wurtzite AlN, Cr incorporated on the Al sublattice, charge 0, spin 3/2, about Cs symmetry, nucleus: Cr with 4 N at 1.95 to 1.98 Å, part of the defect and with the most spin by DD-PBE0 on HSE06 geometries (remark: transition-metal guests' couplings missed their lab check; the orbital term is left out, and may be large) → isotropic component of the chromium-53 hyperfine tensor 22.1 MHz, axial part (A∥ − A$_{iso}$)/2 of the ⁵³Cr hyperfine tensor 4.48 MHz
tetragonal O$_3$SrTi [I4/mcm, No. 140], Cr incorporated on the Ti sublattice, charge -1, spin 3/2, about C1 symmetry, nucleus: Cr with 6 O at 1.97 to 1.99 Å, part of the defect and with the most spin by HSE06 hybrid DFT (remark: transition-metal guests' couplings missed their lab check; some of the distortion may be the host's own; its structure isn't quite that of the measured centre; the orbital term is left out, and may be large) → isotropic component of the chromium-53 hyperfine tensor 30.5 MHz, axial part (A∥ − A$_{iso}$)/2 of the ⁵³Cr hyperfine tensor -0.04 MHz
rutile SnO2 [P42/mnm], Cr on Sn's site, charge +2, spin 1, about C2v symmetry, nucleus: Cr with 6 O at 1.67 to 2.26 Å, part of the defect and with the most spin by PBEsol on HSE06 geometries (remark: transition-metal guests' couplings missed their lab check; the orbital term is left out, and may be large) → isotropic component of the chromium-53 hyperfine tensor 12.6 MHz, axial part (A∥ − A$_{iso}$)/2 of the ⁵³Cr hyperfine tensor 12.5 MHz
HfZrO4 [Pc], Cr on Hf's site, polar orthorhombic phase, Hf and Zr in alternate (001) planes, charge 0, spin 1, about C1 symmetry, nucleus: Cr with 6 O at 1.79 to 2.15 Å, part of the defect and with the most spin by HSE06 hybrid DFT (remark: transition-metal guests' couplings missed their lab check; the orbital term is left out, and may be large) → isotropic component of the chromium-53 hyperfine tensor 28.7 MHz, axial part (A∥ − A$_{iso}$)/2 of the ⁵³Cr hyperfine tensor -11.5 MHz